Q: What does r2SCAN give for NbBaO₂N [Pmc2₁]?
A: The mass density is 6.35 g/cm3, the formation energy with respect to competing phases is -49 meV atom⁻¹ and the atomization energy per atom is 6.33 eV/atom.

Measurements on BCl3 (hexagonal, P63) find a density of 1.8 g/cm³ (calculated from unit cell).
Q: What does optB86b-vdW give for BCl₃ [P6₃/m]?
A: The mass density is 1.93 g/cm3 and the formation energy with respect to competing phases is -327 meV atom⁻¹.

Task: estimate the r2SCAN result for Sr2YTaO6 [P21/c].
Answer: mass density 6.38 g/cm3, formation energy with respect to competing phases -45 meV atom⁻¹ and atomization energy per atom 6.74 eV/atom

Q: What does r2SCAN give for AlLi₂BO₄ [I4̄]?
A: The mass density is 2.79 g/cm3, the formation energy with respect to competing phases is 43 meV atom⁻¹ and the atomization energy per atom is 5.74 eV/atom.